Calculated properties

Crystal	Symmetry	Case	Theory	Result
Er15Ga2Si14	No. 44	-	r2SCAN+rVV10	volume 21 Å³/atom
CaDy2Ta2WN6	Cmcm	(310) surface	r2SCAN meta-GGA	work function 3.0 eV
YPdGa6	No. 123	-	r2SCAN meta-GGA	highest vibration at Γ, without the longitudinal shift 274 cm⁻¹; lowest optical vibration 40 cm⁻¹; frequency of Y in step with its own copies 76 cm⁻¹
silver tellurite (Ag2TeO3)	No. 14	-	r2SCAN, of the electrons alone, at long wavelengths	birefringence 0.070; refractive index 2.294